Computed values

* BeSiN2(010) contacted by Ti(0001), coincidence cell 4: r2SCAN+rVV10 with HSE06 band edges (remark: this method failed a lab check: a barrier's change between two metals on one substrate) barrier height Φ_Bn 2.83 eV, barrier height Φ_Bp 3.67 eV